Formula  Space group  Functional  Result
BaLuCuSe3  Cmcm  r2SCAN+rVV10  average Ba Bader charge 1.45 e; average Lu Bader charge 1.91 e; average Cu Bader charge 0.30 e; average Se Bader charge -1.22 e
Ag3In  Pmmn, orthorhombic  DFT (r2SCAN)  per-atom electron population of the occupied Ag(4d) states 9.8; occupied Ag 4d band centre relative to EF -5.06 eV; per-atom electron population of the occupied In(5s) states 1.4; occupied In 5s band centre relative to EF -5.92 eV; per-atom electron population of the occupied In(5p) states 2.6; occupied In 5p band centre relative to EF -3.18 eV
BaCuScSe3  P21/m  r2SCAN+rVV10 shifted to the HSE06 gap  index of refraction at 589 nm along a principal axis tilted 24° from a 2.80; refractive index along the b axis at 589 nm 2.97; refractive index (589 nm, 42° from c) 3.14
MoCrCo2  P4/mmm, tetragonal  DFT (r2SCAN)  plasma energy 5.23 eV; square root of the mean-square Fermi velocity 4.52 ×10⁵ m/s; product of electrical resistivity ρ and carrier mean free path λ 8.67 ×10⁻¹⁶ Ω m²; smallest intraband plasma frequency 4.74 eV; maximum plasma frequency 5.46 eV; best-axis ρλ 7.70 ×10⁻¹⁶ Ω m²
FrEuCl3  P4/mbm  r2SCAN+rVV10  μ_Eu 6.85 Bohr magnetons
Li6NBr3  Ibca  DFT (r2SCAN)  per-atom electron population of the occupied N(2p) states 5.0; mean energy of the filled nitrogen 2p states measured from the valence band edge -0.17 eV; per-atom electron population of the occupied Br(4p) states 5.7; mean energy of the filled bromine 4p states measured from the valence band edge -3.51 eV
B2AsP  P-4m2, tetragonal  DFT (r2SCAN)  energy spacing of the two uppermost valence bands 0.00 eV
SrAgTe2Se4  I-42m  r2SCAN+rVV10  Bader volume averaged over Ag sites 21.0 Å3; Bader volume averaged over Sr sites 20.1 Å3; Bader volume averaged over Te sites 28.3 Å3; Bader volume averaged over Se sites 29.1 Å3
Ba3SrTc2N6  P-3m1, trigonal  DFT (r2SCAN)  conduction-band density-of-states effective mass 6.5 mₑ; 300 K effective density of conduction-band states NC 4.2e+20 cm^-3; gap to the next-higher conduction band 0.00 eV; hole effective mass mp* 2.5 mₑ; mdh* 4.0 mₑ; effective valence band density of states (300 K) 2e+20 cm^-3
MgTaF6  P-1, triclinic  DFT (r2SCAN)  shear modulus G 27.3 GPa; Young's modulus (Y) 53.4 GPa; Poisson's ratio -0.02; density 4.75 g cm⁻³; K 12.2 GPa; universal anisotropy index (5G_V/GR + KV/KR − 6) 3.7
Sr8Pd2Au  C2/m, monoclinic  DFT (r2SCAN)  stiffness coefficient c44 8.7 GPa; stiffness coefficient c55 13.1 GPa; stiffness coefficient c66 15.1 GPa; stiffness coefficient c15 -4.2 GPa; stiffness coefficient c25 1.1 GPa; stiffness coefficient c35 1.1 GPa
LaHfRh2  P4/mmm, tetragonal  DFT (r2SCAN)  reflectance (λ = 450 nm) 43 %; reflectance (λ = 550 nm) 53 %; reflectance (λ = 633 nm) 56 %; reflectance (λ = 650 nm) 57 %
NaAgGa2S4  I-4, tetragonal  DFT (r2SCAN)  me* 0.24 mₑ
Cs2Li2PuO6  R-3m, rhombohedral  DFT (r2SCAN)  energy spacing of the two uppermost valence bands 0.01 eV
NbNiRuRh  Pmmm, orthorhombic  DFT (r2SCAN)  average volume per atom 13.7 Å³ per atom
Rb5Hg3F12  P-62m  DFT (r2SCAN)  average volume per atom 19.7 Å³ per atom
Y3Mg3PdPt2  P-62m, hexagonal  DFT (r2SCAN)  width of the photon-energy range with hyperbolic dispersion 0.00 eV; average imaginary part of the interband relative permittivity (800–2500 nm) 41
TlErGeBr6  P312  r2SCAN+rVV10  conduction-band density-of-states effective mass 4.3 mₑ; 300 K effective density of conduction-band states NC 2.2e+20 cm^-3; gap to the next-higher conduction band 0.12 eV; hole effective mass mp* 1.7 mₑ; mdh* 1.7 mₑ; effective valence band density of states (300 K) 5.7e+19 cm^-3
HgC12N6H8Br2  P-1, triclinic  r2SCAN+rVV10  stiffness coefficient c44 7.7 GPa; stiffness coefficient c55 9.7 GPa; stiffness coefficient c66 5.6 GPa; stiffness coefficient c14 0.2 GPa; stiffness coefficient c15 -10.8 GPa; stiffness coefficient c16 4.2 GPa
Ba2Pd6AlGe  C2/m, monoclinic  DFT (r2SCAN)  real part of the dielectric function at 633 nm 3.5; ε2 at 633 nm 18
BiCdInS4  Imma, orthorhombic  r2SCAN+SOC  r2SCAN+SOC band gap 0.99 eV
CsRb(BH4)2  R-3m, rhombohedral  DFT (r2SCAN)  calculated Eg (direct) 6.18 eV
BaUNbO6  P-31c  r2SCAN+U  energy above hull (E_hull) 32 meV atom⁻¹; density 6.13 g cm⁻³
Ni(O2)Cl  P-1, triclinic  r2SCAN+U+rVV10  EFG Vzz (Ni) -2.19 ×10²¹ V/m²; quadrupole asymmetry parameter for nickel 0.58; magnitude of e²qQ/h at the Ni site 8.58 MHz; position of the highest-frequency peak in the nickel NQR spectrum 4.52 MHz; EFG Vzz (Cl) -4.82 ×10²¹ V/m²; quadrupole asymmetry parameter for chlorine 0.91